Simulation summary

gaseous ZnCl(OEt)⁺ (doublet, cation of: chloro(ethoxo)zinc) was studied in ωB97X-D3(BJ), where its d(Zn–Cl) equals 2.043 angstrom, its d(Zn–O) equals 1.900 angstrom and its Cl-Zn-O bond angle equals 179 °.

An O atom (bonded to 3 In and 1 Zn; 3.49 Å from the defect) at an O vacancy (charge +2; the missing O was bonded to 2 In and 1 Zn; nearest metals Zn at 2.2 Å, In at 2.3 Å, In at 2.7 Å, Zn at 3.2 Å and In at 3.3 Å) in amorphous indium gallium zinc oxide with an atomic ratio of In:Ga:Zn = 5:1:3 was studied in r²SCAN (remark: not checked against measurements; a learned potential made the glass; without the cell's charged background, about 0.2 eV higher per unit of positive charge; with the core hole its sign may differ), where its initial-state contribution to the O 1s binding energy shift from the average over O atoms in the defect-free film equals -0.10 eV and its O 1s binding energy shift in the initial-state approximation, relative to the same atom without the defect equals -0.03 eV.

The reaction CoCp2 → Co(C5H5)* + C5H5* (CoCp2 = bis(cyclopentadienyl)cobalt) on bare Ru(0001) (1.01 nm² cell) was studied in r2SCAN+rVV10 (remark: an unconfirmed saddle), where its atoms-in-molecules (AIM) charge of the reacting Co atom at the transition state equals 0.78 e.

Within r²SCAN, wurtzite Al0.83Sc0.17N with La on 4.17% of the cation sites (stress-free, one quasi-random Al38Sc8La2N48 cell) (remark: the same calculation in HSE06 missed its lab check) is found to have a calculated Eg (counting any defect levels) of 3.57 eV.

Within GGA-PBEsol, the band of the antisymmetric N-H stretch of hydrogen-bonded NH2 bonded to Hf and Si (one mode per cell) at the reacting site after the step N-H* + Hf(OMe)4 → N-Hf(OMe)3* + MeOH on β-Si3N4(0001) with surface densities of 6.0 nm⁻² for NH2 and 6.0 nm⁻² for NH (1.5 nm² supercell) (remark: not checked against measurements; the product may have lower forms; rough, from few k-points) is found to have an IIR per cell (in-plane, x + y) of 240 km/mol.

the gas-phase reaction HfI4 + cyclo[NHSiH2NHSiH2] → Hf(cyclo[NSiH2NHSiH2])I3 + HI (second reactant: a molecular model of a silazane ring of two Si; surface modeled: silicon nitride) was studied in ωB97X-D3(BJ) (remark: a structure keeps a stray imaginary mode), where its separation between the H and N atoms of the second reactant's reacting bond equals 1.00 angstrom and its Mayer bond order (MBO) of the reactive H–N bond in the second reactant equals 0.96.

Within r²SCAN, one N atom replacing one O atom in amorphous Ga-Zn oxide (Ga:Zn atomic ratio 1:1) (on O site, pre-defect bond distances to Ga/Zn/Zn = 1.79/1.90/1.95 Å) (remark: a learned potential made the glass; not checked against measurements, and a related check on crystals missed; a single hole may be bound too weakly; one site in one model; includes a lasting rearrangement of the glass) is found to have an effective electron–electron correlation energy U of 0.62 eV.

Within LAK on r2SCAN geometries, a Ga atom (bonded to 4 O at 1.79 to 1.91 Å) in a-InGaO (In:Ga = 1:5) (defect-free quenched configuration #1) (remark: such values missed their lab check; a learned potential made the glass) is found to have a NQCC C_Q for Ga-71 of 23.1 MHz.

Within PBE0-D3(BJ)//ωB97X-D3(BJ), the gas-phase dissociative ionization e⁻ + SiMe3(NHSiMe3) → SiMe2(NHSiMe3) + CH3⁺ + 2 e⁻ (remark: not checked against measurements) is found to have a thermochemical threshold Eth(0 K) of 13.77 eV.

An O atom (bonded to 2 In and 1 Ga at 1.95 to 2.07 Å) in amorphous InGaZnO4 of low density (5.24 g/cm³) (defect-free, quenched sample 6) was studied in r²SCAN (remark: such values missed their lab check; a learned potential made the glass), where its electric quadrupole coupling constant C_Q of the O-17 nucleus equals 5.43 MHz and its asymmetry parameter η of the electric field gradient tensor equals 0.46.

Within GGA-PBEsol, vacancy-mediated F diffusion on the O sublattice in rutile germania [P4_2/mnm, No. 136] (path: the lowest for long-range travel along one line, charge +3) (remark: the pair may not be bound; not checked against measurements) is found to have a migration energy ΔEm of 1.62 eV.

Si–N bond cleavage in Si(OH)3-NHCH3 (a cluster model of SiCN) by HF in aqueous solution (3 additional explicit water molecules, 1 M etchant, associative mechanism) was studied in ωB97M-V/C-PCM//B3LYP-D4 (remark: this method missed its lab check; the change with temperature is unreliable; ωB97M-V's Si-N barriers are far below those from measured etch rates), where its log10 of the pseudo-first-order Eyring rate constant per bond in s⁻¹ at 80 °C and 1 mol/L etchant equals 10.0.